Computed values

Q: What does DFT-PBE give for MoNbCN in Pmm2, No. 25?
A: The near-Fermi-level density of states (DOS, window half-width ≈ 0.2 eV) is 0.149 states/eV per atom.

Task: estimate the DFT-PBE result for Ba$_2$Co$_3$As$_2$P$_2$ in Ibam, No. 72.
Answer: net magnetic moment μ 0.0 μB/atom

Q: What does DFT (LDA) give for wurtzite AlAs (under biaxial strain of -3% in the (0001) plane)?
A: The ε(0) is 11.
Experiment gives unstrained AlAs (zincblende, F-43m) a static permittivity of 10.1 (298 K).

Q: What does PBE+D3 give for LiBiSCl$_2$ in Cmcm, No. 63 (remark: doubtful: it includes the strain energy of another functional's geometry)?
A: The ΔE$_f$ is -1.2 eV/atom.